Relaxed structures from a DFT study of these cases, among others:
- the reaction CaI* + F* + HI(g) → CaI2* + HF(g) at a top Ca atom (originally bonded to 7 F) on CaF2(111)
- the reaction CaI2* → Ca vacancy + CaI2(g) at a top Ca atom (originally bonded to 7 F) on CaF2(111)
- the reaction Ca* + 2 F* → Ca vacancy + CaF2(g) at a top Ca atom (originally bonded to 7 F) on CaF2(111)
- the reaction Ca* + 2 F* + 2 HI(g) → Ca vacancy + CaI2(g) + 2 HF(g) at a top Ca atom (originally bonded to 7 F) on CaF2(111)
- the etch reaction CaF2(s) + 2 HI(g) → CaI2(g) + 2 HF(g) of bulk CaF2 (Fm-3m)
- the reaction CaI* + F* + SiI4(g) → CaI2* + SiFI3(g) at a top Ca atom (originally bonded to 7 F) on CaF2(111)
- the reaction Ca* + 2 F* + 2 SiI4(g) → Ca vacancy + CaI2(g) + 2 SiFI3(g) at a top Ca atom (originally bonded to 7 F) on CaF2(111)
- a top Ca atom (originally bonded to 7 F) carrying 1 I (the surface has 1 F fewer) on CaF2(111)

They can include metastable forms and reference structures, such as a clean host or a free molecule. Learned potentials proposed many of the starting structures, and made any amorphous part.

A slab (Ca36F70I2), relaxed in r2SCAN+rVV10 with the first 24 atoms held:
108
Lattice="13.2681 0 0 6.634 11.4905 0 0 0 27.5" pbc="T T F"
F -0.001 0 6.001
F 6.634 0 6
F 3.317 1.915 6
F 9.951 1.915 6.001
F 6.633 3.83 6
F 13.267 3.83 6.002
F 3.317 5.744 6
F 9.951 5.745 6
F 6.634 7.66 6.001
F 13.268 7.66 6.001
F 9.951 9.575 6.001
F 16.585 9.576 6.001
Ca 2.211 -0.001 6.802
Ca 8.845 0 6.802
Ca 5.528 1.914 6.802
Ca 12.162 1.915 6.802
Ca 2.211 3.83 6.802
Ca 8.845 3.83 6.802
Ca 5.528 5.745 6.802
Ca 12.162 5.745 6.802
Ca 8.845 7.66 6.802
Ca 15.479 7.66 6.802
Ca 5.528 9.575 6.802
Ca 12.162 9.575 6.802
F 11.046 -0.001 7.586
F 1.11 1.905 7.597
F 7.741 1.922 7.587
F 4.428 3.835 7.587
F 11.058 3.829 7.583
F 14.378 5.736 7.585
F 7.743 5.75 7.585
F 11.064 7.661 7.6
F 17.689 7.661 7.583
F 7.737 9.582 7.601
F 14.363 9.574 7.597
F 11.053 11.484 7.609
F 5.524 1.908 9.129
F 12.165 1.91 9.126
F 2.223 3.803 9.133
F 8.856 3.852 9.13
F 12.172 5.731 9.133
F 5.542 5.765 9.13
F 8.853 7.673 9.132
F 15.473 7.66 9.126
F 18.779 9.576 9.133
F 15.45 11.486 9.133
F 12.155 9.579 9.158
F 8.852 11.486 9.157
Ca 11.027 -0.001 9.905
Ca 1.115 1.89 9.94
Ca 7.735 1.931 9.908
Ca 4.438 3.835 9.908
Ca 11.066 3.828 9.915
Ca 14.388 5.719 9.905
Ca 7.751 5.766 9.918
Ca 11.071 7.662 9.935
Ca 17.684 7.668 9.915
Ca 7.735 9.588 9.936
Ca 14.347 9.571 9.94
Ca 11.05 11.48 9.965
F 6.609 0.031 10.747
F 3.355 1.909 10.746
F 9.943 1.922 10.676
F 6.643 3.846 10.682
F 13.289 3.782 10.719
F 3.327 5.742 10.676
F 9.976 5.779 10.725
F 13.286 7.62 10.702
F 6.65 7.698 10.725
F 9.938 9.553 10.746
F 16.533 9.57 10.72
F 19.859 11.486 10.703
F 10.981 0.002 12.217
F 7.755 1.97 12.227
F 11.056 3.829 12.216
F 4.462 3.87 12.227
F 14.412 5.68 12.217
F 7.747 5.758 12.224
F 4.422 7.659 12.217
F 1.163 1.806 12.291
F 11.135 7.715 12.31
F 14.251 9.57 12.29
F 7.748 9.67 12.31
F 11.011 11.413 12.384
Ca 13.097 -0.001 13.044
Ca 9.935 1.95 13.021
Ca 13.298 3.768 13.048
Ca 6.668 3.89 13.031
Ca 3.355 5.748 13.022
Ca 13.353 7.511 13.044
Ca 16.516 9.569 13.048
Ca 6.68 0.114 13.077
Ca 3.393 2.011 13.076
Ca 9.98 5.735 13.052
Ca 6.61 7.681 13.052
Ca 9.892 9.473 13.1
F 8.85 0.043 13.794
F 12.102 1.929 13.781
F 5.577 1.999 13.79
F 2.246 3.856 13.795
F 8.86 3.86 13.83
F 12.195 5.658 13.788
F 5.546 5.773 13.83
F 8.814 7.604 13.783
F 15.521 7.615 13.781
F 18.705 9.561 13.788
I 2.061 0.075 15.227
I 12.304 9.483 15.227

A molecule (CaI2), relaxed in r2SCAN+rVV10:
3
CaI2
Ca 0 0.007 0
I 0.601 -0.237 -2.75
I -0.6 0.229 2.75
